When ZnIn5Ga4 (C2/m) is calculated with DFT-HSE06 (remark: doubtful: it includes the strain energy of another functional's geometry), the ΔH_f is 0.06 eV atom⁻¹.

We ran HSE06+D3(BJ) on a 2D sheet of TaSeTe (P3m1) (1L nanosheet) and found that its density of states within about 0.2 eV of the Fermi energy is 0.595 states/eV per atom.